trigonal Al3 Ni2 [P3̄m1, trigonal], Iᵢ migration, I on the Al site with that atom kicked out in the ground state, at the highest saddle point for 3D diffusion, where I has 6 Ni and 8 Al neighbors by r²SCAN → Bader charge on I -1.07 e, I Bader volume 23.7 Å³
bare monoclinic HfO2(-111), I atom (bonded to 2 Hf of the surface) of reacted SiI4 (split into I3Si (on Hf and O) and I (on Hf)), coverage 0.76 per nm² by r²SCAN on r²SCAN+rVV10 geometries (remark: other products may be lower) → Q_Bader of I (ground state) -0.64 e, net Bader charge of the core-ionized iodine atom, core-hole charge included 0.07 e, screening electrons gained by the adsorbate with the core hole (Bader count, which overstates charge transfer) 0.25
TiSi2 [Cmcm], I trapped at a vacancy of Si, the lowest of the inequivalent Si sites, I next to 4 Ti and 8 Si by r²SCAN → Bader charge on I -0.62 e, I Bader volume 22.0 Å³
SiO₂ (amorphous, 4.1 surface OH per nm²), I atom (in I2Si; bonded to Si; one of 2 alike) of the adsorbed product of the step O-H* + O-SiI3* → (O)2SiI2* + HI (earlier: SiI4 binds at O-H and loses I as HI), surface concentration Γ = 0.69 nm⁻² by r²SCAN on r²SCAN+rVV10 geometries (remark: one small patch, and a learned potential made the glass; the surface is metastable, as it has a lower form; the product may have lower forms) → Q_Bader of I (ground state) -0.52 e, net Bader charge of the core-ionized iodine atom, core-hole charge included 0.15 e, screening electrons gained by the adsorbate with the core hole (Bader count, which overstates charge transfer) 0.15, spread of the I 3d5/2 initial-state shifts across like atoms (highest minus lowest) 0.34 eV